Calculated properties

* rhombohedral Pb$_{2}$ScBiO$_{6}$ [R$\bar{3}$], +1.5% axial strain along [0001] at fixed cross-section: mBJ directionally averaged hole effective mass (harmonic mean) 1.429 m0
* rhombohedral BaGa$_{2}$B$_{2}$S$_{7}$ [R32]: DFT-PBEsol (remark: doubtful) directionally averaged hole effective mass (harmonic mean) 4.036 m0
* monoclinic LiH$_{3}$NBr [P2$_{1}$], using the LiH$_{3}$NI cell parameters: DFT (LDA) directionally averaged hole effective mass (harmonic mean) 1.916 m0
* LaNbS4 [I41/a]: DFT-r2SCAN directionally averaged hole effective mass (harmonic mean) 1.134 m0
* rhombohedral YCr$_{2}$AlO$_{6}$ [R3]: DFT-r2SCAN (remark: doubtful) directionally averaged hole effective mass (harmonic mean) 5.445 m0
* carbon dioxide phase I, P = 1.5 GPa: HSEsol (remark: doubtful) directionally averaged hole effective mass (harmonic mean) 4.019 m0
* ZrSi2O6 [C222], at 5 GPa: DFT-PBEsol (remark: doubtful) directionally averaged hole effective mass (harmonic mean) 1.751 m0
* monoclinic Ba$_{2}$CPNIBr [Pm]: vdW-DF-C09 (remark: doubtful) directionally averaged hole effective mass (harmonic mean) 1.757 m0